CaScAl6 (space group P4/mmm), +1.5% biaxial strain in the (001) plane by DFT-PBEsol -> mean density of states in a window of roughly ±0.2 eV centred on E_F 0.358 states/eV per atom, strain-induced change in total energy 4.247 meV atom⁻¹, mean in-plane stress σ_∥ (positive = tensile) 2.506 GPa
Pb2Cd2SnSe5 (space group P-1, #2) by DFT-PBEsol -> cell volume per atom 25.4 Å³/atom
V3Cr4 (space group R-3), at 5 GPa by DFT-r2SCAN -> cell volume per atom 11.7 Å³/atom
La3Li2Ga2 (space group C2/m) by DFT-r2SCAN -> cell volume per atom 26.0 Å³/atom
HfZr4CN4 (space group R3m, #160), +1% uniaxial strain along [1-100] by MACE-MPA-0 (machine-learned potential) -> cell volume per atom 12.3 Å³/atom
Ni8AuPdSn2 (space group P3m1, #156) by TM -> mean density of states in a window of roughly ±0.4 eV centred on E_F 1.120 states/eV per atom
Mn8Ge (space group I4/mmm, #139), -1.6% biaxial strain in the (001) plane by DFT-HSE06 -> cell volume per atom 10.5 Å³/atom
KScRu2O6 (space group P4/mmm, #123), at 6 GPa by DFT-r2SCAN -> mean density of states in a window of roughly ±0.2 eV centred on E_F 0.533 states/eV per atom